DFT results

r2SCAN gives tetragonal CrNi₂Pt (space group #119) a closest Cr–Ni contact distance of 2.57 Å and a closest Ni–Pt contact distance of 2.57 Å. r2SCAN+rVV10 predicts that hexagonal CsTbTe₂ (space group #194) has a closest Tb–Te contact distance of 3.11 Å and a closest Cs–Te contact distance of 3.76 Å. r2SCAN+U predicts that NaCu2UI8 (space group P-1) has a closest Cu–I contact distance of 2.55 Å, a closest U–I contact distance of 2.97 Å and a closest Na–I contact distance of 3.11 Å. r2SCAN+rVV10 predicts that Tl3Sr2UTe6 (space group C2/m) has a closest U–Te contact distance of 3.01 Å, a closest Sr–Te contact distance of 3.29 Å and a closest Tl–Te contact distance of 3.37 Å. r2SCAN+rVV10 gives C2H2F5N3S (space group P21/c) a closest H–N contact distance of 1.02 Å, a closest C–H contact distance of 1.07 Å, a smallest nitrogen–nitrogen separation d_min of 1.30 Å, a closest C–N contact distance of 1.34 Å and a closest S–F contact distance of 1.59 Å. r2SCAN gives trigonal Sc₃P₂Te (space group #164) a closest Sc–P contact distance of 2.60 Å and a closest Sc–Te contact distance of 2.98 Å. r2SCAN+U gives monoclinic Ag₂NpO₄ (space group #12) a closest Np–O contact distance of 1.92 Å and a closest Ag–O contact distance of 2.12 Å. r2SCAN predicts that tetragonal Ti₂RuGa₂ (space group #127) has a smallest gallium–gallium separation d_min of 2.47 Å, a closest Ti–Ga contact distance of 2.53 Å and a closest Ru–Ga contact distance of 2.57 Å. r2SCAN predicts that monoclinic GaSnF₅ (space group #15) has a closest Ga–F contact distance of 1.86 Å and a closest Sn–F contact distance of 2.14 Å. r2SCAN+rVV10 predicts that trigonal Mn₂RhTe₆ (space group #162) has a closest Rh–Te contact distance of 2.66 Å and a closest Mn–Te contact distance of 2.70 Å. r2SCAN+rVV10 gives monoclinic K₈Au₂O₃ (space group #12) a closest K–O contact distance of 2.55 Å and a closest K–Au contact distance of 3.26 Å. r2SCAN+rVV10 gives triclinic KNa₂NbBr₈ (space group #2) a closest Nb–Br contact distance of 2.51 Å, a closest Na–Br contact distance of 2.80 Å and a closest K–Br contact distance of 3.15 Å. r2SCAN gives TaCuGaAl (space group Pmmm) a closest Cu–Al contact distance of 2.71 Å and a closest Ta–Ga contact distance of 2.71 Å. r2SCAN+rVV10 predicts that rhombohedral SnSb₃ (space group #166) has a smallest antimony–antimony separation d_min of 2.87 Å and a closest Sn–Sb contact distance of 2.98 Å. r2SCAN gives hexagonal Ti₂Fe₃Zn (space group #194) a smallest iron–iron separation d_min of 2.34 Å, a closest Fe–Zn contact distance of 2.46 Å and a closest Ti–Fe contact distance of 2.82 Å. r2SCAN predicts that Rb2Zn2Si8O19 (space group C2) has a closest Si–O contact distance of 1.59 Å, a closest Zn–O contact distance of 1.90 Å and a closest Rb–O contact distance of 2.93 Å. r2SCAN+rVV10 gives monoclinic C₅H₈O₅Zn (space group #14) a closest H–O contact distance of 0.98 Å, a closest H–C contact distance of 1.09 Å, a closest C–O contact distance of 1.25 Å, a smallest carbon–carbon separation d_min of 1.52 Å and a closest Zn–O contact distance of 1.97 Å. r2SCAN predicts that monoclinic Sr₃CaAu (space group #8) has a closest Ca–Au contact distance of 3.08 Å, a closest Sr–Au contact distance of 3.15 Å and a smallest strontium–strontium separation d_min of 3.94 Å. r2SCAN+rVV10 gives monoclinic Se₂IBr (space group #15) a smallest selenium–selenium separation d_min of 2.32 Å, a closest Se–Br contact distance of 2.63 Å and a closest Se–I contact distance of 2.78 Å. r2SCAN gives orthorhombic Hf₅Zr₅Sb₆ (space group #38) a smallest hafnium–hafnium separation d_min of 2.86 Å, a closest Hf–Sb contact distance of 2.87 Å and a closest Zr–Sb contact distance of 2.88 Å. r2SCAN predicts that rhombohedral SrMg₂Ga₄Al (space group #166) has a closest Ga–Al contact distance of 2.62 Å, a closest Mg–Ga contact distance of 2.80 Å and a closest Sr–Ga contact distance of 3.32 Å. r2SCAN+rVV10 predicts that YCl2F (space group Immm) has a closest Y–F contact distance of 2.16 Å and a closest Y–Cl contact distance of 2.66 Å. r2SCAN+U+rVV10 predicts that trigonal TlBiMnBr₆ (space group #163) has a closest Mn–Br contact distance of 2.70 Å, a closest Bi–Br contact distance of 2.87 Å and a closest Tl–Br contact distance of 3.26 Å. r2SCAN+rVV10 predicts that tetragonal Y₄ZrSb₅ (space group #87) has a closest Zr–Sb contact distance of 2.97 Å and a closest Y–Sb contact distance of 3.05 Å.